First-principles data

Compound  Space group  Functional  Remark  Formation enthalpy [eV atom⁻¹]  experimental value
CuBi2ReO6  C2/m  BEEF-vdW  -  -1.12  -
AgMgSr  P4/nmm  r²SCAN+SOC  -  -0.22  -
AgLa2Mg  Amm2  DFT-r2SCAN  -  -0.12  -
lanthanum tungsten nitride  P21/m  WC  doubtful: it includes the strain energy of another functional's geometry  -1.29  -
AlAsIn2P2  P-3m1  PBEsol+D3  doubtful: it includes the strain energy of another functional's geometry  -0.15  -
La2Ir2Ni  Immm  DFT (LDA)  doubtful: it includes the strain energy of another functional's geometry  -0.54  -
PtTi3Zn2  P4mm  DFT-HSE06  -  -0.47  -
Te4O4SeS3  Cm  HSE06+D3(BJ)  -  -0.46  -
AuBaGa2Zn  Imm2  DFT-PBEsol  -  -0.49  -
antimony(III) selenide  P21/m  DFT-HSE06  -  -0.23  Sb2Se3 (Pnma): formation enthalpy = -128.7 kJ/mol (298.15 K)
HgMoRu  I4mm  RPA@r²SCAN  -  0.25  -
CsI6KLaRb  R3  DFT (LDA)  doubtful: it includes the strain energy of another functional's geometry  -1.76  -
AgAuIn2Se4  I-4  DFT-PBEsol  -  -0.31  -
C3N3NbTi5  P3m1  SG4  -  -1.33  -
AgCaGaLa  F-43m  rSCAN  doubtful: it includes the strain energy of another functional's geometry  -0.46  -
NaSrAlH6  F-43m  DFT-PBEsol  -  -0.33  -
tricopper antimonide  P63/mmc  AM05  doubtful: it includes the strain energy of another functional's geometry  0.06  Cu3Sb (phase not stated): formation enthalpy = -2.5 kcal/mol (298 K)
Zr4GaN2S  P-6m2  DFT-r2SCAN  -  -1.55  -
Au2CaSSiTe3  Cm  DFT-PBEsol  -  -0.44  -
OSb2TiZr  C2/m  DFT-HSE06  -  -1.27  -
CHf3N3Zr  Pm-3m  DFT-r2SCAN  -  -1.83  -
H4PdSr  Immm  DFT-PBEsol  -  -0.43  -
CaLaSe2  P4/mmm  DFT (LDA)  -  -2.04  -
ordered Cd0.5Zn0.5Te  Cm  PET-OMat-S (machine-learned potential)  -  -0.46  -
Al2Ga2P3Sb  P3m1  DFT (LDA)  doubtful: it includes the strain energy of another functional's geometry  -0.38  -
MgTiRhAl  F-43m  LAK  -  -0.61  -
Cu3NZn  Pm-3m  SevenNet-0 (machine-learned potential)  -  0.20  -
As4Ga2MgSi  I-42m  DFT (LDA)  doubtful: it includes the strain energy of another functional's geometry  -0.31  -
Ir2Nb  Cmcm  DFT-HSE06  doubtful: it includes the strain energy of another functional's geometry  -0.57  -
Bi3SbSe2Te4  R3m  PET-OMat-S+D3(BJ) (machine-learned potential)  -  -0.24  -
Br6RbScZn  P312  SevenNet-l3i5+D3(BJ) (machine-learned potential)  -  -1.66  -
Ba3In2P4  C2/c  DFT (LDA)  doubtful: it includes the strain energy of another functional's geometry  -0.82  -